DFT results

Calculations on SiH2 on clean RuAl(110) (coverage 1.00 per nm², reacted: split into SiH (on Ru) and H (on Ru), 1 Si-H bond opened) with r²SCAN+rVV10 (remark: this method missed its lab check; other products may be lower) yield a reactive adsorption energy from the gas (negative if exothermic) of -5.26 eV.